First-principles data

crystal, case, functional, remark, "segregation energy from the ninth atomic layer to the top atomic layer, with that site's H gone to the gas as ½ H2 (negative if favourable) [eV]"
"H-covered Si(001)-2×1, strained by +3.0% in its plane", "neutral N atom on Si's site, 2.51 nm² cell", rev-vdW-DF2//r2SCAN+rVV10, r2SCAN+rVV10 missed its lab check, -1.27